Computed values

## Mn₂CoAl₃ (space group P4/mmm), substitutional Sn impurity at the Al site (12-fold site), 1 out of 12
r²SCAN results
near-Fermi-level density of states (DOS, window half-width ≈ 0.4 eV): 0.438 states/eV per atom
electron spin polarization in an energy window around E_F: -20.64 %
total magnetization of the cell: 21.02 Bohr magnetons
largest atomic spin magnetic moment: 2.979 Bohr magnetons

## Hf₂O (space group Pnnm), substitutional N impurity at the O site, 1 out of 8
HSE06 results
near-Fermi-level density of states (DOS, window half-width ≈ 0.4 eV): 0.250 states/eV per atom

## Ca2AgTeO6 (space group P1), neutral O vacancy (site 2 of 6), 30-atom cell
r²SCAN results
near-Fermi-level density of states (DOS, window half-width ≈ 0.4 eV): 0.145 states/eV per atom

## Hf₂NiSi₃ (space group Fmmm), neutral missing Ni atom, 36 atoms/cell
HSE06 results
near-Fermi-level density of states (DOS, window half-width ≈ 0.4 eV): 0.203 states/eV per atom

## ordered Sr₀.₅Ca₀.₅N₂ (space group C2), substitutional Lu impurity at the Sr site, 1 out of 4
r²SCAN-L results
near-Fermi-level density of states (DOS, window half-width ≈ 0.4 eV): 0.444 states/eV per atom

## anticotunnite magnesium silicide
r²SCAN-L results
near-Fermi-level density of states (DOS, window half-width ≈ 0.4 eV): 0.182 states/eV per atom

## ordered PdSe₁.₅S₀.₅ (space group P3̄m1)
r²SCAN+D3(BJ) results
near-Fermi-level density of states (DOS, window half-width ≈ 0.4 eV): 0.357 states/eV per atom
PdSe₂–PdS₂ mixing energy (P3̄m1 endmembers as reference): 2.257 meV/atom

## Ta8Pt (space group I4/mmm), neutral H interstitial, 27-atom cell
HSE06 results
near-Fermi-level density of states (DOS, window half-width ≈ 0.4 eV): 0.586 states/eV per atom

## TiTaCo₄Ni₂ (space group Pmm2)
PBEsol results
near-Fermi-level density of states (DOS, window half-width ≈ 0.4 eV): 0.903 states/eV per atom
electron spin polarization in an energy window around E_F: -35.32 %
largest atomic spin magnetic moment: 0.868 Bohr magnetons

## ZrPt₆Sn (space group P4/mmm), substitutional Hf impurity at the Zr site, 1 out of 4
r²SCAN+SOC results
near-Fermi-level density of states (DOS, window half-width ≈ 0.4 eV): 0.290 states/eV per atom

## rutile VO2 (space group P42/mnm)
LDA results
near-Fermi-level density of states (DOS, window half-width ≈ 0.4 eV): 0.655 states/eV per atom
electron spin polarization in an energy window around E_F: 48.65 %
largest atomic spin magnetic moment: 0.923 Bohr magnetons

## Cu₂SiTe₄ (space group I4̄2m), neutral missing Si atom, 35 atoms/cell
vdW-DF3-opt1 results
near-Fermi-level density of states (DOS, window half-width ≈ 0.4 eV): 0.655 states/eV per atom

## VMnGaC (space group P3̄m1), neutral missing Mn atom, 32 atoms/cell
PBEsol results
near-Fermi-level density of states (DOS, window half-width ≈ 0.4 eV): 0.607 states/eV per atom
electron spin polarization in an energy window around E_F: 5.92 %
total magnetization of the cell: 13.94 Bohr magnetons
largest atomic spin magnetic moment: 2.017 Bohr magnetons

## GeSi₆C (space group Amm2), neutral missing Si atom (next to 1 C), 64 atoms/cell
HSE12 results
near-Fermi-level density of states (DOS, window half-width ≈ 0.4 eV): 0.058 states/eV per atom

## Mo₃RuC₂N₂ (space group P3̄m1)
HSE06 results
near-Fermi-level density of states (DOS, window half-width ≈ 0.4 eV): 0.400 states/eV per atom

## Zr₅CN₄ (space group Immm)
r²SCAN results
near-Fermi-level density of states (DOS, window half-width ≈ 0.4 eV): 0.299 states/eV per atom